Calculated properties

Q: What does B2GP-PLYP-D3(BJ)//ωB97X-D3(BJ) give for gaseous Cu(nacnac)(NH3) (name: ammine(N,N'-dimethyl-2,4-pentanediiminato)copper) (remark: not checked against measurements; spin-contaminated)?
A: The vertical ionization potential is 6.25 eV and the IP_ad is 6.14 eV.

Task: estimate the B2GP-PLYP-D3(BJ)//ωB97X-D3(BJ) result for gaseous InMe(NH2) (name: amido(methyl)indium) (remark: not checked against measurements).
Answer: vertical ionization potential 7.30 eV, IP_ad 6.20 eV and EA (vertical) 1.04 eV